First-principles data

Hf3As2 (space group Pnma, No. 62); r2SCAN; crystallographic density Dx: 11.75 g/cc; cohesive energy per atom: 5.99 eV atom⁻¹; Fermi-level density of states: 0.404 per eV per atom